First-principles data

With B3LYP-D4/C-PCM, we obtain for the first intermediate in the aqueous oxidation of the Si-P bond of Si(OH)3-PH2 (a cluster model of phosphorus-doped silicon) by HO2⁻ (3 further explicit waters, etchant at 1 mol/L, multistep oxidation; at this point: adduct) a d(Si–P) for the bond to the leaving group of 2.299 angstrom.
With ωB97X-D3(BJ), we obtain for the gas-phase formation of CH3Si(CH3)2PH2 and CH4 from Si(CH3)4 and PH3 by protonolysis a d(Si–P) of the new bond in the first product of 2.25 angstrom, a Mayer's bond order for the new silicon-phosphorus bond in the first-listed product of 1.04, a first product's Hirshfeld charge on silicon of 0.33 e, a H-C distance (new bond, second product) of 1.10 angstrom and a BO_Mayer(H–C) of the new bond in product 2 of 1.00.